First-principles data

amorphous InGaZnO4 with a low mass density of 5.53 g cm⁻³, O atom (bonded to 2 In, 1 Ga and 1 Zn; 3.61 Å from the defect) at an O vacancy (charge +2; the missing O was bonded to 2 In and 1 Ga; nearest metals In at 2.4 Å, In at 2.5 Å, Ga at 2.9 Å, Ga at 3.0 Å and Zn at 3.1 Å) by HSE06 on r²SCAN geometries (remark: such values missed their lab check; a learned potential made the glass) → ¹⁷O quadrupolar coupling constant C_Q 3.39 MHz
adsorbate-free GaN(10-10), etch step *NH2 + *NH → *N + NH3(g) (NH3 forming from NH2 and a neighbouring NH; once the site has reacted with 3 HF), in-plane cell area of 0.99 nm² by r²SCAN+rVV10 (remark: not checked against measurements; the initial surface may have a lower form) → net energy change of the reaction ending in isolated products 4.48 eV, reaction energy (to the adsorbed products, before desorption) 2.49 eV
AlN (wurtzite), Zn content 12.5% and Si content 12.5% of cation sites, fully relaxed, single Al36Zn6Si6N48 SQS by GGA-PBEsol → static dielectric tensor component ε11 = ε22 at constant strain (3 ∥ c) 8.94, static dielectric constant along c at fixed strain 10.36
Ga-substituted m-phase Hf0.5Zr0.5O2 (P21/c) with a Ga cation fraction of 6.25% and a compensating O-vacancy fraction of 1.56%, epitaxial constraint: polar phase (111), biaxial strain -1%, orientation of lowest energy for this phase, 1 SQS, Hf15Zr15Ga2O63 by r2SCAN meta-GGA (remark: not checked against measurements; the monoclinic phase is strongly distorted) → minimum pseudocubic lattice parameter 5.065 Å, intermediate pseudocubic lattice parameter 5.149 Å, largest pseudocubic lattice parameter 5.370 Å
SiO2 (amorphous, 4.1 surface OH per nm²), C atom (in CH3; bonded to 3 H, and to Si of the surface) of reacted AlMe2(OiPr) (split into C4H10AlO (on O) and CH3 (on Si)), adsorbed at a surface density of 0.69 × 10¹⁴ per cm² by r²SCAN+rVV10 (remark: one small patch, and a learned potential made the glass; the surface is metastable, as it has a lower form; other products may be lower) → minimum bond distance r_min(C–H) 1.09 Å, distance from C to its farthest bonded H neighbor 1.10 Å, carbon–silicon bond distance to the surface 1.85 Å, Δz above the uppermost heavy atom of the adsorbate-free surface -2.0 Å
In-Zn-O in the amorphous phase (In:Zn at. ratio 1:1), O atom (neighbours Zn at 2.00 Å (which has 4 O), Zn at 2.01 Å (4 O), In at 2.09 Å (5 O), In at 2.25 Å (6 O)), defect-free, melt-quenched sample 4 by r2SCAN meta-GGA (remark: not checked against measurements; a learned potential made the glass) → initial-state contribution to the O 1s binding energy shift from the average over O atoms in the defect-free film 0.04 eV
gas-phase reaction [Ga(NEtMe)]2 → 2 Ga(NEtMe) by a collision-limit estimate on r²SCAN-D4//PBE0-D3(BJ) (remark: not checked against measurements) → log10 of the upper-bound first-order rate constant (s⁻¹) in the high-pressure limit at 200 °C 9.8, log10 of the upper-bound first-order rate constant (s⁻¹) in the high-pressure limit at 300 °C 11.5, log10 of the upper-bound first-order rate constant (s⁻¹) in the high-pressure limit at 400 °C 12.7
bare (0001) surface of α-Al2O3, ordered monolayer of the phosphonic acid C10H6F17O3P (R-PO(OH)2 → RPO3H* + H*, R = 1H,1H,2H,2H-perfluorodecyl, H* on a surface anion), 2.56 molecules per square nanometre, with 1 in the computational cell by r²SCAN+rVV10 on rev-vdW-DF2 geometries (remark: this kind of calculation missed its lab check; such changes were mostly too negative; protons moved, so the layer isn't quite the equation's product; includes a rearrangement of the surface) → ΔΦ (vacuum level shift, no band bending) 1.48 eV